Computed values

## monoclinic ordered Ag2Te0.5SeS1.5 (#12)
PET-OMat-S (machine-learned potential) results
remark: doubtful: the cell and its end members may not have kept one structure
Ag4TeSe5–Ag4TeS5 mixing energy (I4/m endmembers as reference): 5.358 meV/atom

## monoclinic ordered Ag2Te0.5Se0.5S2 (#8)
r2SCAN results
remark: doubtful: the cell and its end members may not have kept one structure
Ag4TeSe5–Ag4TeS5 mixing energy (I4/m endmembers as reference): 2.520 meV/atom